Formula, Symmetry, Case, Functional, Remark, Result
PdP2, Pa-3, -, DFT (PBEsol), -, calculated HOMO-LUMO gap 0.157 eV
calcium nitride Ca3N, #193, "H_i×, 24-atom simulation cell, Ca-rich chemical potentials", DFT (LDA), doubtful: it includes the strain energy of another functional's geometry, defect formation energy -0.74 eV
CrGa4 intermetallic, #166, "Ti_Cr, 1 out of 5", DFT (PBEsol), -, substitution energy 1.17 eV
Ni2AuInSb, P3m1, "neutral Sb vacancy, 45-atom cell", DFT (r2SCAN), -, average displacement of first-nearest-neighbor atoms away from the defect site -0.025 Å; maximum displacement of a host atom from its unrelaxed position 0.171 Å
AgAlSe2O8, #12, "Ta_Se, 1 out of 8", hybrid DFT (HSE06), doubtful: it includes the strain energy of another functional's geometry, substitution energy -5.77 eV
CdIn4As4Se, R3m, -, PET-OMAD-S (machine-learned potential), -, elastic stiffness constant C44 20.15 GPa; Poisson's ratio from the Hill-averaged bulk and shear moduli 0.307; isotropic aggregate VP 3.894 km s⁻¹; transverse wave speed cT in a polycrystalline solid 2.055 km s⁻¹; Debye characteristic temperature from elastic data 224.5 K
AgCu2 intermetallic, #164, "(11-20) surface, slab thickness = 5.4 Å", DFT (PBEsol), "doubtful: the k-mesh, or the interpolation on it, may be too coarse", electronic DOS in a window of about ±0.2 eV centered on the Fermi energy 0.349 states/eV per atom
NiCu2Al4 intermetallic, #139, "Al_Ni×, 28-atom simulation cell", AM05, -, electronic DOS in a window of about ±0.4 eV centered on the Fermi energy 0.265 states/eV per atom